We ran DFT-LDA on CaCu₂Al in R3m and found that its density of electronic states g(E) within roughly 0.2 eV on either side of the Fermi level is 0.509 states/eV per atom and its mean Fermi velocity ⟨v_F⟩ is 5.988 10⁵ m/s.